First-principles data

rev-vdW-DF2 run on SiH₃ on Si-precovered Mo(110) (10.7 Si/nm²), surface cell area 1.12 nm² finished: net QTAIM charge on the adsorbate = 0.17 e, ΔWF on adsorption = -0.16 eV, largest harmonic frequency of the adsorbed species = 2157 cm⁻¹
r2SCAN+rVV10 run on EtCOOH adsorbed on TiN(111), with a full layer of O in the places of the next N, and H on one O in three, undissociated, 1.08 molecules/nm² (remark: an idealized termination) finished: net atoms-in-molecules (Bader) charge on the adsorbate = -0.01 e, adsorbate-induced work-function shift, Δφ = 0.03 eV
r2SCAN+rVV10 run on AlMe3 adsorbed on hydroxylated rutile SnO2(110), with 4.7 terminal OH and 4.7 bridging OH per nm², coverage 0.78 per nm², intact (remark: at best metastable, as a reacted form is lower in r2SCAN+rVV10) finished: net atoms-in-molecules (Bader) charge on the adsorbate = 0.05 e, shift in the local vacuum level above the surface upon adsorption = 0.60 eV
rev-vdW-DF2 run on CH3CCHC adsorbed on Rh(111) finished: net QTAIM charge on the adsorbate = -0.41 e, change in work function due to adsorption of one adsorbate per 1.01 nm² = -0.65 eV, largest harmonic frequency of the adsorbed species = 2999 cm⁻¹
rev-vdW-DF2 run on MoO(H2O)(NH2) adsorbed on Mo/N-terminated β-Mo2N(001) finished: net QTAIM charge on the adsorbate = -0.54 e, change in work function due to adsorption of one adsorbate per 1.08 nm² = -0.78 eV, largest harmonic frequency of the adsorbed species = 3687 cm⁻¹
rev-vdW-DF2 run on SiI₃ adsorbed on the Si-terminated TiSi(210) surface (b < c < a) (remark: an adsorbate has partly split; some starts fell apart, so it may be short-lived) finished: net QTAIM charge on the adsorbate = -0.78 e, change in work function due to adsorption of one adsorbate per 0.97 nm² = 0.23 eV, largest harmonic frequency of the adsorbed species = 255 cm⁻¹
r2SCAN+rVV10 run on (benzene)(1,3-cyclohexadiene)ruthenium adsorbed on hydroxylated monoclinic HfO2(-111), with 2.3 terminal OH and 2.3 bridging OH per nm², undissociated, 0.76 molecules/nm² finished: net atoms-in-molecules (Bader) charge on the adsorbate = 0.03 e, shift in the local vacuum level above the surface upon adsorption = -0.47 eV
r2SCAN+rVV10 run on atomic N adsorbed on α-cristobalite SiO2(101) with 4.9 Si-CH3 per nm², coverage of 0.61 nm⁻² (remark: at best metastable, as a reacted form is lower in r2SCAN+rVV10) finished: net atoms-in-molecules (Bader) charge on the adsorbate = -0.02 e, shift in the local vacuum level above the surface upon adsorption = 0.02 eV, size of the Hirshfeld-partitioned spin moment on the adsorbed species = 2.85 μB
rev-vdW-DF2 run on C adatom on Ir(111) precovered with 3.9 O atoms per nm², surface cell area 1.03 nm² finished: net QTAIM charge on the adsorbate = -0.45 e, ΔWF on adsorption = 0.04 eV, largest harmonic frequency of the adsorbed species = 605 cm⁻¹
r2SCAN+rVV10 run on thiophene adsorbed on Si(100)-(2×1), with one OH and one H on each dimer, and every OH on the same side of the row, undissociated, 0.85 molecules/nm² finished: net atoms-in-molecules (Bader) charge on the adsorbate = 0.03 e, shift in the local vacuum level above the surface upon adsorption = -0.22 eV
r2SCAN+rVV10 run on HNMe2 adsorbed on Ru(0001), with a quarter layer of O in hcp hollows (2×2), undissociated, 0.99 molecules/nm² finished: net atoms-in-molecules (Bader) charge on the adsorbate = 0.15 e, adsorbate-induced work-function shift, Δφ = -1.04 eV
rev-vdW-DF2 run on adsorbed CCHCHCCHC on Co(0001) finished: net QTAIM charge on the adsorbate = -1.39 e, change in work function due to adsorption of one adsorbate per 0.85 nm² = -0.67 eV, largest harmonic frequency of the adsorbed species = 3055 cm⁻¹
r2SCAN+rVV10 run on atomic F adsorbed on fluorinated α-Al2O3(0001), with 5.1 terminal F and 5.1 bridging F per nm², coverage 0.73 per nm² (remark: a bond of the surface opens) finished: net atoms-in-molecules (Bader) charge on the adsorbate = -0.79 e, shift in the local vacuum level above the surface upon adsorption = 0.11 eV, size of the Hirshfeld-partitioned spin moment on the adsorbed species = 0.11 μB
rev-vdW-DF2 run on P2 adsorbed on Si-terminated CoSi2(111) (remark: some starts fell apart, so it may be short-lived) finished: net QTAIM charge on the adsorbate = -0.81 e, change in work function due to adsorption of one adsorbate per 1.12 nm² = 0.11 eV, largest harmonic frequency of the adsorbed species = 307 cm⁻¹
rev-vdW-DF2 run on CH₂CH₂CH₂CHCHCH ring adsorbed on Cu(111) finished: net QTAIM charge on the adsorbate = -0.20 e, change in work function due to adsorption of one adsorbate per 0.9 nm² = -0.93 eV, largest harmonic frequency of the adsorbed species = 3027 cm⁻¹
rev-vdW-DF2 run on adsorbed Mo(C₆H₆) on Si-terminated tetragonal MoSi₂(112) finished: net QTAIM charge on the adsorbate = 0.32 e, change in work function due to adsorption of one adsorbate per 1.24 nm² = -0.87 eV, largest harmonic frequency of the adsorbed species = 3098 cm⁻¹
rev-vdW-DF2 run on Ni(dmap) adsorbed on Al/Ni-terminated NiAl(110), dmap: 1-dimethylamino-2-propoxide finished: net QTAIM charge on the adsorbate = -0.92 e, change in work function due to adsorption of one adsorbate per 0.94 nm² = -1.47 eV, largest harmonic frequency of the adsorbed species = 3039 cm⁻¹
rev-vdW-DF2 run on EtCp adsorbed on Ni-terminated δ-Ni2Si(100) (axes b < a < c) finished: net QTAIM charge on the adsorbate = -0.23 e, change in work function due to adsorption of one adsorbate per 1.05 nm² = -0.67 eV, largest harmonic frequency of the adsorbed species = 3103 cm⁻¹
rev-vdW-DF2 run on Ti(CH3NCH2)(N(CH3)2)3 adsorbed on Si-terminated C49-TiSi2(021) (axes a < c < b) finished: net QTAIM charge on the adsorbate = -1.25 e, change in work function due to adsorption of one adsorbate per 1.9 nm² = -1.24 eV, largest harmonic frequency of the adsorbed species = 3032 cm⁻¹
rev-vdW-DF2 run on Hf(N(CH3)2)2N adsorbed on Hf/N-terminated HfN(100) finished: net QTAIM charge on the adsorbate = -0.92 e, change in work function due to adsorption of one adsorbate per 1.03 nm² = 0.00 eV, largest harmonic frequency of the adsorbed species = 3024 cm⁻¹
r2SCAN+rVV10 run on SiH4 adsorbed on amorphous Si3N4 with 4.3 F and 4.3 NH per nm², coverage 0.86 per nm², intact (remark: one small patch, and a learned potential made the glass; the surface is metastable, as it has a lower form) finished: net atoms-in-molecules (Bader) charge on the adsorbate = 0.02 e, shift in the local vacuum level above the surface upon adsorption = -0.06 eV
rev-vdW-DF2 run on adsorbed Ta(NH₃)Br₃ on ε-TaN(10-11) (N termination) (remark: some starts fell apart, so it may be short-lived) finished: net QTAIM charge on the adsorbate = -0.14 e, change in work function due to adsorption of one adsorbate per 1.12 nm² = -0.95 eV, largest harmonic frequency of the adsorbed species = 3435 cm⁻¹
r2SCAN+rVV10 run on HCl* on β-Ga₂O₃(010) fluorinated with 2.9 on-top and 8.7 bridging F per nm², undissociated, 0.73 molecules/nm² (remark: partly dissociated, with a bond stretched by over 18%; the surface is metastable, as it has a lower form) finished: net atoms-in-molecules (Bader) charge on the adsorbate = 0.10 e, shift in the local vacuum level above the surface upon adsorption = -0.19 eV
rev-vdW-DF2 run on CH2CC adsorbed on Ni/Si-terminated NiSi(111) finished: net QTAIM charge on the adsorbate = -2.50 e, change in work function due to adsorption of one adsorbate per 1.16 nm² = -0.22 eV, largest harmonic frequency of the adsorbed species = 3011 cm⁻¹
rev-vdW-DF2 run on adsorbed CH₃CH₂CH on Ni(111) finished: net QTAIM charge on the adsorbate = -0.30 e, change in work function due to adsorption of one adsorbate per 0.85 nm² = -0.64 eV, largest harmonic frequency of the adsorbed species = 3015 cm⁻¹
rev-vdW-DF2 run on ZrCp2 adsorbed on Si-terminated ZrSi2(021) (axes c < a < b) finished: net QTAIM charge on the adsorbate = 0.65 e, change in work function due to adsorption of one adsorbate per 1.53 nm² = -1.04 eV, largest harmonic frequency of the adsorbed species = 3153 cm⁻¹
r2SCAN+rVV10 run on SF6 adsorbed on a free monolayer of WSe2, coverage 0.66 per nm², intact finished: net atoms-in-molecules (Bader) charge on the adsorbate = -0.03 e, shift in the local vacuum level above the surface upon adsorption = -0.03 eV
r2SCAN+rVV10 run on CF2 adsorbed on fluorinated rutile TiO2(110), with 5.2 terminal F and 5.2 bridging F per nm², coverage 0.87 per nm², intact (remark: the surface is metastable, as it has a lower form; at best metastable, as a reacted form is lower in r2SCAN+rVV10) finished: net atoms-in-molecules (Bader) charge on the adsorbate = 0.21 e, shift in the local vacuum level above the surface upon adsorption = -0.61 eV
r2SCAN+rVV10 run on Ti(NMe2)4 adsorbed on AlN(0001), with NH2 on three in four of the top Al atoms and NH3 on the rest, undissociated, 1.00 molecules/nm² (remark: the slab has an unscreened polarization field) finished: net atoms-in-molecules (Bader) charge on the adsorbate = -0.01 e, shift in the local vacuum level above the surface upon adsorption = -0.06 eV